r²SCAN+rVV10 predicts that SiMeCl3 adsorbed on α-cristobalite SiO2(101) with 4.9 single silanols per nm² (molecular adsorption, coverage 0.61 nm⁻²) has a surface deformation energy of 0.07 eV, a deformation energy of the adsorbate of 0.01 eV, an interaction energy of the deformed adsorbate and surface of -0.56 eV and a non-local dispersion part of the adsorption energy of -0.27 eV.
r²SCAN+rVV10 predicts that MeOH adsorbed on Si(100)-(2×1), with one NH2 and one H on each dimer, and every NH2 on the same side of the row (molecular adsorption, coverage 0.85 nm⁻²) has a surface deformation energy of 0.05 eV, a deformation energy of the adsorbate of 0.02 eV, an interaction energy of the deformed adsorbate and surface of -0.67 eV, a non-local dispersion part of the adsorption energy of -0.13 eV, a ZPE change on adsorption of 0.04 eV and a top harmonic vibrational wavenumber of the adsorbate of 3270 cm-1.